Formula & Space group & System & Functional & Remark & Energy measured from that of the R3m ordering with an unlike-pair fraction of 25% [meV per atom] \\
\hline
B5P2AsSb2 & R3m & R3m order with 0% unlike pairs & r2SCAN meta-GGA & - & 1.688 \\
TiSiC2 & R3m, no. 160 & ordered R3m structure with 38% unlike-atom pairs & HSE06 hybrid DFT & doubtful: it includes the strain energy of another functional's geometry & 24.26 \\
ordered CdS0.5Te0.5 & R3m, no. 160 & ordered R3m structure with 50% unlike-atom pairs & SevenNet-l3i5 (machine-learned potential) & - & 1.243 \\
ordered ZnSe0.5Te0.5 & R3m, no. 160 & ordered R3m structure with 12% unlike-atom pairs & GGA-PBEsol & - & -0.709 \\
ordered In0.5Ga0.5P & R3m, no. 160 & ordered R3m structure with 38% unlike-atom pairs & HSE06 hybrid DFT & doubtful: it includes the strain energy of another functional's geometry & 0.484 \\
Hg2SSe & R3m & R3m order with 38% unlike pairs & GGA-PBEsol & - & 0.050 \\